| crystal | space group | case | functional | remark | surface energy [J/m²] |
|---|---|---|---|---|---|
| (0 1 0) Hg3S2Te surface | No. 9 | 13.0 Å thick layer | Stillinger-Weber (force field) | - | 0.5 |
| (0 1 0) Cu2AsSe2S surface | No. 36 | 11.0 Å thick layer | r2SCAN+rVV10 | doubtful: it includes the strain energy of another functional's geometry | 0.2 |
| (1 1 0) SrBiO2Br surface | No. 11 | 10.8 Å thick layer | mBEEF | doubtful: it includes the strain energy of another functional's geometry | 0.4 |
| (10-10) potassium bismuth sulfide surface | No. 164 | 10.5 Å thick layer | optB86b-vdW | doubtful: it includes the strain energy of another functional's geometry | 0.5 |